DFT results

[LDA] MoNbTi2C4 (space group #166), (11-20)-oriented surface, 7.7 Å film: vacuum work function = 3.92 eV
[PBEsol] CaBSi (space group #187), (11-20)-oriented surface, 10.6 Å film: vacuum work function = 3.47 eV
[HSE06] PdNb2Si2 (space group #127), (100)-oriented surface, 19.1 Å film: vacuum work function = 3.80 eV
[LDA] PtHfSe3Te (space group #12), 2D slab, 1 layer (remark: doubtful): vacuum work function = 5.03 eV
[AM05] Zn6CaSr5 (space group #65), (100)-oriented surface, 8.0 Å film: vacuum work function = 1.41 eV
[PBEsol] CuPt3Mn (space group #63), (010)-oriented surface, 9.2 Å film (remark: not the ground state): vacuum work function = 5.55 eV
[rev-vdW-DF2] Ga2IrSc (space group #63), (110)-oriented surface, 7.7 Å film: vacuum work function = 3.75 eV
[HSE06] InPd2Pu2 (space group #127), (100)-oriented surface, 11.1 Å film (remark: not the ground state): vacuum work function = 3.00 eV
[r2SCAN] Pd8Ir (space group #139), (001)-oriented surface, 7.7 Å film: vacuum work function = 5.15 eV
[LDA] CrGa2Sb2 (space group Ibam), (010) surface, 5.8 Å film (remark: doubtful): vacuum work function = 4.60 eV
[r2SCAN] Ga2PdBa2 (space group #12), (001)-oriented surface, 10.6 Å film: vacuum work function = 2.42 eV
[r2SCAN+D4] CuLa6Se5 (space group #12), (010)-oriented surface, 19.1 Å film: vacuum work function = 2.58 eV
[r2SCAN] MgNiN (space group P4/mmm), (110) surface, 13.2 Å film (remark: doubtful): vacuum work function = 4.11 eV
[r2SCAN+D3(BJ)] TiTaW (space group P3m1), (11-20) surface, 4.5 Å film: vacuum work function = 4.57 eV
[PBEsol] Ge2Te3, Al substituting for Ge (4-fold site) in a sheet, 6.25% Al: vacuum work function = 4.95 eV
[HSE06] ScGeSe (space group #129), (100)-oriented surface, 9.2 Å film: vacuum work function = 4.14 eV
[HSE06] Ru2WSi (space group #123), (110)-oriented surface, 6.0 Å film: vacuum work function = 4.80 eV
[AM05] WMo3Ru4 (space group P-6m2), (11-20) surface, 4.1 Å film: vacuum work function = 3.63 eV
[vdW-DF2] TaNbW6 (space group Imm2), (100) surface, 7.9 Å film: vacuum work function = 3.78 eV
[r2SCAN+SOC] Mo2BC (space group Cmcm), (100) surface, 7.7 Å film: vacuum work function = 4.35 eV
[r2SCAN] Pd5Au (space group C2/m), (010) surface, 16.6 Å film: vacuum work function = 4.75 eV
[HSE06] 4H-metallic silver (space group #194), (10-11)-oriented surface, 6.6 Å film: vacuum work function = 4.32 eV; vs observed: Ag (phase not stated): work function = 4.46 eV (average over surfaces)
[HSE06] InAgLaMg (space group #216), (110)-oriented surface, 12.9 Å film: vacuum work function = 3.52 eV
[r2SCAN] SnLaMg (space group #129), (100)-oriented surface, 13.8 Å film: vacuum work function = 3.41 eV